DFT results

compound, space group, system, theory, remark, highest optical phonon frequency at Γ [cm-1]
tetragonal CdPt₅Sb, "P4/mmm, no. 123", -, PET-OMat-S (machine-learned potential), without LO-TO splitting, 193
orthorhombic La₂AuSi, "Pmmm, no. 47", -, PBEsol, without LO-TO splitting, 224
tetragonal KCl₂, "I4/mmm, no. 139", -, MACE-MPA-0 (machine-learned potential), without LO-TO splitting, 381
tetragonal W₂CuPt, "P4/mmm, no. 123", -, PBEsol, without LO-TO splitting, 204
orthorhombic Sc₂Ni₂Si, "Immm, no. 71", -0.75% biaxial strain in the (001) plane, PBEsol, without LO-TO splitting, 406
tetragonal K₂MoCl₄Br₂, "I4/mmm, no. 139", -, r²SCAN, without LO-TO splitting, 333
rhombohedral PdAlO₂, "R3̄m, no. 166", -, HSE06, without LO-TO splitting, 787
Zr2Co2Ni, Immm, -, HSE06, doubtful: it relaxed to a cell whose proportions differ from the given one's by over 8%; without LO-TO splitting, 347
SrNiCu2, R3m, -, PBEsol, without LO-TO splitting, 262
tetragonal CrNi₂Pd, "P4/mmm, no. 123", -, r²SCAN, without LO-TO splitting, 266
orthorhombic PtSiS, "Pca2₁, no. 29", at 15 GPa, PBEsol, without LO-TO splitting, 488
orthorhombic PtH₂Br₂, "Cmmm, no. 65", -, r2SCAN+D3(BJ), without LO-TO splitting, 2053